Computed values

Task: estimate the PBE+D3(BJ) result for the (010) face of Na3Ag2Cl5 (#71) (11.0 Å film) (remark: doubtful: it includes the strain energy of another functional's geometry).
Answer: surface energy per unit area 0.32 J/m^2

Task: estimate the PET-OMat-S (machine-learned potential) result for the (0001) surface of 4H-Cu (P63/mmc) (4.2 Å film).
Answer: surface energy per unit area 1.42 J/m^2
Measurements on Cu (Fm-3m) find a mean surface energy of 1.65 J/m² (solid-vapour).

Q: What does DFT (PBE) give for the (111) face of Li3As (#221) (6.8 Å film) (remark: doubtful: it includes the strain energy of another functional's geometry)?
A: The surface energy per unit area is 0.44 J/m^2.

Task: estimate the DFT (PBEsol) result for the (110) surface of bcc Fe (Im-3m) (11.9 Å film).
Answer: surface energy per unit area 2.87 J/m^2
As measured, Fe (δ, Im-3m) has a mean surface energy of 2.08 J/m² (at the melting point).

Task: estimate the r²SCAN+D3(BJ) result for the (110) surface of chalcopyrite CuGaSe2 (I-42d) (10.0 Å film) (remark: doubtful: it includes the strain energy of another functional's geometry).
Answer: surface energy per unit area 0.58 J/m^2

Q: What does r²SCAN+rVV10 give for the (010) face of W3Ag (#65) (4.4 Å film) (remark: doubtful: it includes the strain energy of another functional's geometry)?
A: The surface energy per unit area is 2.67 J/m^2.

Q: What does MACE-MPA-0 (machine-learned potential) give for the (10-11) surface of Fe2Ni (P-3m1) (4.0 Å film)?
A: The surface energy per unit area is 2.00 J/m^2.

Q: What does PET-MAD-S 1.6 (machine-learned potential) give for the (11-20) face of CdZn2SeTe2 (#156) (6.4 Å film)?
A: The surface energy per unit area is 0.30 J/m^2.

Task: estimate the MACE-MPA-0 (machine-learned potential) result for the (110) face of TiSnSe4 (#74) (10.4 Å film).
Answer: surface energy per unit area 0.20 J/m^2

Q: What does PBE+D2 give for the (100) face of YB4 (#127) (14.0 Å film) (remark: doubtful: it includes the strain energy of another functional's geometry)?
A: The surface energy per unit area is 3.15 J/m^2.

Task: estimate the DFT (PBEsol) result for the (100) face of Ni2Ag3 (#12) (3.8 Å film).
Answer: surface energy per unit area 1.51 J/m^2

Task: estimate the DFT (PBE) result for the (11-20) surface of PdAuAl4 (R-3m) (4.2 Å film).
Answer: surface energy per unit area 1.16 J/m^2

Task: estimate the SevenNet-l3i5 (machine-learned potential) result for the (11-20) face of ordered AlP0.5As0.5 (#160) (6.0 Å film).
Answer: surface energy per unit area 0.82 J/m^2

Q: What does DFT-LDA give for the (101) face of RhCo2Pt3 (#123) (10.6 Å film) (remark: doubtful: it includes the strain energy of another functional's geometry)?
A: The surface energy per unit area is 2.86 J/m^2.

Q: What does DFT (PBEsol) give for the (100) face of CoPdSi2 (#4) (9.3 Å film) (remark: doubtful: it includes the strain energy of another functional's geometry)?
A: The surface energy per unit area is 1.17 J/m^2.

Q: What does r2SCAN meta-GGA give for the (10-10) face of TaMoN2 (#164) (9.9 Å film) (remark: doubtful: it includes the strain energy of another functional's geometry)?
A: The surface energy per unit area is 2.13 J/m^2.

Task: estimate the DFT (PBE) result for the (10-10) face of WN (#186) (7.6 Å film).
Answer: surface energy per unit area 1.31 J/m^2

Q: What does DFT (PBE) give for the (110) face of B2 MnV (8.0 Å film) (remark: doubtful: it includes the strain energy of another functional's geometry)?
A: The surface energy per unit area is 3.14 J/m^2.

Task: estimate the r2SCAN meta-GGA result for the (10-11) face of LaAu2 (#191) (13.5 Å film).
Answer: surface energy per unit area 0.80 J/m^2

Task: estimate the DFT (PBE) result for the (001) face of hessite (Ag2Te) (15.5 Å film).
Answer: surface energy per unit area 0.31 J/m^2

Task: estimate the PET-OMat-S (machine-learned potential) result for the (100) face of Ga4AlP4As (#44) (5.8 Å film).
Answer: surface energy per unit area 0.77 J/m^2

Task: estimate the DFT (PBE) result for the (11-20) face of ordered Hf0.5Ti0.5H2 (#166) (4.9 Å film).
Answer: surface energy per unit area 1.57 J/m^2

Q: What does MACE-MPA-0 (machine-learned potential) give for the (110) surface of Fe2CoNi (P4/mmm) (5.1 Å film)?
A: The surface energy per unit area is 2.32 J/m^2.

Q: What does DFT (PBE) give for the (110) face of CdCu2 (#139) (4.4 Å film)?
A: The surface energy per unit area is 0.89 J/m^2.